{"compound": "amorphous In-Ga-Zn oxide (In:Ga:Zn = 1:3:2)", "system": "H that isn't a hydroxyl's at an O vacancy holding one H (charge 0; with one electron trapped on metals)", "method": "LAK on r²SCAN geometries", "remark": "not checked against measurements; a learned potential made the glass; such forms are almost never the stable ones; some sites may ionize in a larger cell", "isotropic ¹H hyperfine coupling (mean over the 6 sites where it's bonded to 1 Ga and 1 Zn) [MHz]": 75}
{"compound": "Mo(110) surface with a 1/2 ML (2×1) oxygen overlayer in threefold sites", "system": "surface Mo atom (bonded to 2 O and 10 Mo, and to O of the adsorbate; 1.1 Å below the adsorbate-free surface's top heavy atom) beside intact adsorbed W(CO)6, θ = 0.89 nm⁻²", "method": "r²SCAN+rVV10", "remark": "at best metastable, as a reacted form is lower", "shortest Mo–O bond [Å]": 2.04, "maximum bond distance r_max(Mo–O) [Å]": 2.06, "shortest Mo-Mo bond distance [Å]": 2.61, "maximum Mo–Mo bond length [Å]": 3.20, "distance from surface Mo to the bonded O atom of the adsorbate [Å]": 2.58}
{"compound": "gaseous [(AlBr3)2]⁺", "system": "doublet, cation of: aluminium tribromide dimer", "method": "ωB97X-D3(BJ)", "d(Al–Al) [Å]": 3.043, "minimum Al-Br distance [Å]": 2.185}
{"compound": "AlMe2Cl adsorbed on Si(111) with one Cl on each top Si atom", "system": "molecularly adsorbed at 0.87 per nm²", "method": "r²SCAN+rVV10", "remark": "not checked against measurements; counts from the monomer, though the vapour can be largely dimers", "E_slab+ads − E_slab − E_ads,free [eV]": -0.38}
{"compound": "gaseous CBr2I", "system": "name: dibromoiodomethyl radical", "method": "B2GP-PLYP-D3(BJ)//ωB97X-D3(BJ)", "remark": "not checked against measurements", "vertical IP [eV]": 7.75, "vertical electron affinity (VEA) [eV]": 1.06, "electron affinity (adiabatic) [eV]": 2.30, "vertical detachment energy of the anion [eV]": 3.15}
{"compound": "gas-phase reaction MoO2Cl2(thf) → MoO2Cl2 + THF", "system": "thf: tetrahydrofuran", "method": "PBE0-D3(BJ)", "remark": "this method missed its lab check", "bond dissociation enthalpy, ΔH_298 [kJ mol⁻¹]": 46.8, "reaction entropy change at 298 K, 1 bar [J/(mol K)]": 163}
{"compound": "isolated neutral Te–Bi diatomic system", "system": "lowest state found, E(AB) − E(A) − E(B)", "method": "scalar-relativistic Hartree-Fock", "remark": "not checked against measurements; lacks spin-orbit coupling, which matters here", "E_int at R = 2 Å [eV]": 6.558, "E_int at R = 2.2 Å [eV]": 2.170, "E_int at R = 2.4 Å [eV]": 0.305}
{"compound": "O vacancy in low-density a-InGaZnO4 (density 5.24 g/cm³)", "system": "averaged over sites", "method": "HSE", "remark": "a learned potential made the glass; probably too shallow; leaves out levels buried in the valence band, so may be too shallow", "filled KS defect level referenced to the conduction-band minimum, charge 0 [eV]": -1.71}
{"compound": "Cu", "space_group": "Fm-3m", "system": "pure shear stress on the (110) plane in the [001] direction", "method": "r²SCAN", "true (Cauchy) shear stress when sheared by 1.4% [GPa]": 1.28, "true (Cauchy) shear stress when sheared by 3.5% [GPa]": 3.19, "true (Cauchy) shear stress when sheared by 7% [GPa]": 6.28, "true (Cauchy) shear stress when sheared by 10.5% [GPa]": 9.12, "true (Cauchy) shear stress when sheared by 14% [GPa]": 11.6, "true (Cauchy) shear stress when sheared by 17.5% [GPa]": 13.7}
{"compound": "N vacancy close to the Si(001)/Si3N4 interface", "system": "interface 2, depth 0.2 Å into a-Si3N4, 3 silicon neighbors", "method": "r²SCAN", "remark": "one site in one model; one charge is only metastable; the same calculation in HSE06 missed its lab check", "energy of the +3/+2 charge transition level above the valence-band maximum of silicon [eV]": -0.17}
{"compound": "GaN", "system": "W interstitial defect, spin magnetic moments of 0 and 1 μB in charge states +4 and +3, respectively, metastable in charge state +3", "method": "HISS + one-dimensional multiphonon theory with HSE06 coupling", "remark": "the carrier changes its orbital on the way; from an extrapolated curve; other routes probably dominate; such values missed their lab check badly, and real capture can be far faster", "electron-capture cross section of the +4 charge state at 300 K, direct multiphonon process [cm²]": 1.5e-17}
{"compound": "Ge–H bond cleavage in the germanium cluster model GeH(GeH3)2-H by OH⁻ in aqueous solution", "system": "microsolvated by 4 extra waters, 1 mol/L etchant, direct reaction without forming an adduct, not the most favorable path found", "method": "ωB97M-V/C-PCM//B3LYP-D4", "remark": "this method missed its lab check; ωB97M-V's barriers for Ge and SiGe are far above those from measured etch rates", "activation free energy at 25 °C (largest rise from the reactants or any earlier minimum) [kJ mol⁻¹]": 136.1}